Calculated properties

| Compound | Symmetry | Theory | Remark | Result |
|---|---|---|---|---|
| FeRe₂O₈ | P-1, No. 2 | r2SCAN+U | the magnetic order is undecided | maximum magnetic moment on an individual atom 3.46 μ_B; μ0M 0.02 T; E(lowest non-FM order) − E(FM) -2 meV per magnetic atom |
| YNbC2 | P63/mmc | DFT (r2SCAN) | - | net magnetic moment μ 0.0 Bohr magnetons per atom |